Q: What does DFT (r2SCAN) give for PdAl3O6H2 (P-3m1, no. 164)?
A: The compression modulus is 209 GPa.

Q: What does DD-RSH-CAM with spin-orbit coupling give for Zn2AlPSe2 (Cmc21, no. 36)?
A: The calculated electronic band gap is 3.43 eV.

Q: What does anisotropic Eliashberg theory in r²SCAN give for NaLaThRuAsO2Te (P4/nmm, no. 129)?
A: The superconducting transition temperature from anisotropic Eliashberg theory with the r2SCAN functional is 2.3 K.

Task: estimate the r²SCAN+rVV10 result for ZnIn2SnN4 (I-4).
Answer: G 60 GPa and modulus of elasticity in tension 159 GPa

Task: estimate the hybrid DFT (HSE06) result for Sr16Al8Ta3Nb5O48 (P4/mmm, no. 123).
Answer: calculated electronic band gap 4.67 eV

Task: estimate the r²SCAN+DMFT at 600 K with no U on the anions result for LiTiO2 (P-4m2, no. 115).
Answer: ∫σ_DMFT(ω)dω/∫σ_band(ω)dω for ħω below 0.5 eV 83 %, DMFT-calculated visible light transmission (VLT) through a 10 nm layer 74 %, solar absorptivity of the planar metal surface from dynamical mean-field theory 74 %, α(633 nm) from DMFT 18.5 per μm, 633 nm optical reflectivity within DMFT 16 % and Eg from paramagnetic DMFT optics 0.0 eV

Q: What does phonons at Γ and the response to a field (r²SCAN) give for TaCoSi (F-43m, no. 216) (temperature: 300, bands: hse06, carriers: holes, doping: 19)?
A: The static dielectric constant used in AMSET is 27.4 and the ħω_po is 45 meV.

Q: What does DFT (r2SCAN) give for Cs2HgSnSe2S2 (C2/c, no. 15)?
A: The compression modulus is 21 GPa.

Task: estimate the r²SCAN+rVV10 result for Mg3Pd(OH)6Cl2 (C2/m, no. 12).
Answer: formation energy from the elements -1.69 eV/atom

Q: What does hybrid DFT (HSE06) give for Ba4ZrTi2SnO12 (P63mc, no. 186)?
A: The magnetic moment per atom is 0.00 Bohr magnetons per atom.

Q: What does DFT (r2SCAN) give for Zr5Ni4P4 (I4/m, no. 87)?
A: The mean atomic volume is 14.8 A^3/atom.

Task: estimate the hybrid DFT (HSE06) result for In3AlSe4 (P3m1, no. 156).
Answer: calculated direct gap Eg^dir 1.60 eV

Q: What does DFT (r2SCAN) give for LiSc2O3 (C2/m, no. 12)?
A: The formation energy from the elements is -3.15 eV/atom.

Task: estimate the DFT (r2SCAN) result for ThMg3Ru4 (R-3m).
Answer: mean atomic volume 16.4 A^3/atom

Task: estimate the DFT (r2SCAN) result for MgHf2Co2CuSb3 (P3m1).
Answer: mass density 9.16 g/cm3, ΔE vs. competing phases 42 meV per atom and E_coh 4.47 eV/atom

Q: What does DFT (r2SCAN) give for Mo2B (Fddd, no. 70)?
A: The mass density is 9.24 g/cm3, the ΔE vs. competing phases is 34 meV per atom, the E_coh is 6.13 eV/atom and the density of states at the Fermi level is 0.60 per eV per atom.
Measurements on Mo2B (tetragonal, I4/mcm) find a density of 9.31 g/cm³ (theoretical density).

Task: estimate the r²SCAN+D4 result for AgAuSe (Fddd, no. 70).
Answer: magnetic moment per atom 0.00 Bohr magnetons per atom

Q: What does Meep, on PBEsol give for CaIr4B4 (P42/n, no. 86) (gap: HSE06)?
A: The best focus (BF) difference between two pitches on the photomask is 6.3 nm and the contrast of the reticle's dense line/space pattern is 96.6 %.

Q: What does r²SCAN+U give for 2H-BaNiO3 (P63/mmc, no. 194)?
A: The G is 30 GPa and the modulus of elasticity in tension is 81 GPa.

Q: What does DFT (r2SCAN) give for Sr2RhCd(20-1) surface (P21/m, no. 11)?
A: The surface energy σ is 0.48 J/m².

Q: What does DFT (r2SCAN) give for Mn2Co (I4/mmm)?
A: The largest atom-resolved magnetic moment is 3.40 μB, the saturation magnetization is 0.00 T, the unsigned degree of spin polarisation at EF is 0.00 % and the energy change from FM to the most stable non-FM ordering is -182.9 meV per magnetic atom.

Task: estimate the r²SCAN+rVV10 result for AgCuMgAlSe4 (I-4, no. 82) (wavelength: 1064, thickness: 10).
Answer: a* value -1, b* component in CIE L*a*b* color space -7, CIELAB chroma 7, solar absorption efficiency of a flat surface 77 %, visible light transmission (VLT) at 10 nm film thickness 88 % and hyperbolic bandwidth 0.00 eV

Task: estimate the DFT (r2SCAN) result for NbTc4Si3 (I4/mcm, no. 140).
Answer: magnetic moment per atom 0.00 Bohr magnetons per atom

Q: What does r²SCAN+U give for CuBe2AlO4 (R-3m, no. 166)?
A: The mass density is 4.31 g/cm3.

Task: estimate the an independent-particle absorption spectrum (r²SCAN, shifted to HSE06's gap) result for KNbO2 (P63/mmc, no. 194).
Answer: calculated blueshift of the optical absorption onset from the electronic band gap 0.40 eV, birefringence value (Δn) at λ = 589 nm 1.357 and n(589 nm) 3.15

Task: estimate the DFT (r2SCAN) result for CuMgHg2GaTe5(101) surface (C2, no. 5).
Answer: surface energy σ 0.26 J/m²

Task: estimate the hybrid DFT (HSE06) result for GeSiTe3 (C2, no. 5).
Answer: magnetic moment per atom 0.00 Bohr magnetons per atom

Task: estimate the DFT (r2SCAN) result for kappa-Al2O3.
Answer: κL along a at 600 K (BTE, r2SCAN) 5.85 W/mK, lattice thermal conductivity along the b axis at 600 K (BTE, r2SCAN) 4.56 W/mK, lattice thermal conductivity along the c axis at 600 K (BTE, r2SCAN) 4.19 W/mK, phonon mean free path at 50% cumulative lattice thermal conductivity at 600 K (BTE, r2SCAN) 11.4 nm, κL (avg., isotopically pure, 600 K, r2SCAN-BTE) 4.89 W/mK and four-phonon scattering fraction for heat-carrying modes at 600 K from the Boltzmann transport equation with r2SCAN 19.0 %

Task: estimate the DFT (r2SCAN) result for Al2WSiON4 (P3m1, no. 156).
Answer: calculated electronic band gap 1.00 eV

Task: estimate the r²SCANh result for delafossite LuAgO2 (R-3m, no. 166).
Answer: high-frequency dielectric constant ε∞ 4.51, lowest Γ-point optical vibrational wavenumber 76 cm-1 and top of the phonon spectrum at Γ with the LO–TO correction applied 650 cm-1

Task: estimate the DFT (r2SCAN) result for CdSnP8(-111) surface (P-1, no. 2).
Answer: surface energy σ 0.30 J/m²

Q: What does r²SCAN+rVV10 give for Li3Bi2Te (P4/nmm, no. 129)?
A: The formation energy from the elements is -0.63 eV/atom.